| crystal | case | method | remark | quadrupole coupling C_Q of ⁶⁷Zn [MHz] |
|---|---|---|---|---|
| amorphous Ga-Zn oxide (Ga:Zn = 1:2) | Zn atom (bonded to 4 O; 2.52 Å from the defect) at interstitial H (charge -1; as a hydroxyl; nearest metals Ga at 2.4 Å, Zn at 2.4 Å, Zn at 2.5 Å, Zn at 2.6 Å and Zn at 2.7 Å) | HSE06 on r²SCAN geometries | such values missed their lab check; a learned potential made the glass; metals trap two of the electrons, and in HSE06 such forms are almost never as stable as charge +1 | 19.1 |
| amorphous oxide of In and Zn in the atomic ratio 1:2 | Zn atom (bonded to 4 O; 3.59 Å from the defect) at an O vacancy holding one H (charge +1; as H on metal; the missing O was bonded to 2 In and 2 Zn; nearest metals Zn at 1.9 Å, In at 2.0 Å, Zn at 2.3 Å, In at 2.4 Å and Zn at 3.3 Å) | HSE06 on r²SCAN geometries | such values missed their lab check; a learned potential made the glass | -16.3 |